Calculated properties

intermetallic V$_{2}$MoSn (space group #40), +1.5% biaxial strain parallel to (010)
functional: PET-OMat-S (machine-learned potential)
energy difference ΔE with respect to the unstrained lattice: 5.386 meV atom⁻¹
average in-plane stress (σ$_{xx}$ + σ$_{yy}$)/2 (tensile > 0): 3.706 GPa

intermetallic MnFe$_{14}$Co (space group #65), +1% strain along [100], no Poisson relaxation
functional: PET-OMat-S (machine-learned potential)
energy difference ΔE with respect to the unstrained lattice: 0.790 meV atom⁻¹
uniaxial stress (tension positive): 2.203 GPa

intermetallic Ta$_{3}$Rh$_{5}$ (space group #65), +2.4% biaxial strain parallel to (010)
functional: r²SCAN
remark: doubtful
energy difference ΔE with respect to the unstrained lattice: 19.09 meV atom⁻¹

intermetallic Mn$_{6}$NiBi$_{2}$ (space group #189), -2% biaxial strain parallel to (10-10)
functional: MACE-MPA-0 (machine-learned potential)
energy difference ΔE with respect to the unstrained lattice: 2.862 meV atom⁻¹
average in-plane stress (σ$_{xx}$ + σ$_{yy}$)/2 (tensile > 0): -1.508 GPa